A sheet of BiSbTe₃ (both in-plane lattice constants changed by +4.5%) was studied in GGA-PBEsol, where its frequency of the lowest Γ-point optical mode (negative values denote imaginary frequencies) equals 41.63 1/cm.
Within PET-MAD-S 1.6 (machine-learned potential), rutile SnO2 (P42/mnm) (+1.5% biaxial strain in the (001) plane) is found to have a frequency of the lowest Γ-point optical mode (negative values denote imaginary frequencies) of 109.2 1/cm.
Ge7Si (P3m1) (+1% biaxial strain in the (0001) plane) was studied in GGA-PBEsol, where its frequency of the lowest Γ-point optical mode (negative values denote imaginary frequencies) equals 48.53 1/cm.
Within r²SCAN, omeiite (OsAs2) (Pnnm) is found to have a frequency of the lowest Γ-point optical mode (negative values denote imaginary frequencies) of 137.1 1/cm.
CoFe₂Ni (P4/mmm, #123) was studied in EAM (force field), where its frequency of the lowest Γ-point optical mode (negative values denote imaginary frequencies) equals 194.6 1/cm.
Within LDA, AlGa3P4 (P-43m) (on the lattice of AlIn3P4) is found to have a frequency of the lowest Γ-point optical mode (negative values denote imaginary frequencies) of 108.6 1/cm.
CdHg₄Te₅ (I-4m2, #119) was studied in Stillinger-Weber (force field), where its frequency of the lowest Γ-point optical mode (negative values denote imaginary frequencies) equals 30.51 1/cm.
WMoS₃Te (P3m1, #156) (+1.5% biaxial strain parallel to (0001)) was studied in PBE+D3(BJ), where its frequency of the lowest Γ-point optical mode (negative values denote imaginary frequencies) equals 31.99 1/cm.